Crystal, Case, Method, Mean distance from N to 2 N neighbours for the other of the defect's two N [Å], Mean d(N-N) over 2 N neighbours of one of the defect's two N atoms [Å], net integrated spin magnetization [μB]
wurtzite aluminium nitride, "N interstitial adjacent to a N interstitial, charge state +1, C1 symmetry", r²SCAN, 1.380, 1.383, 1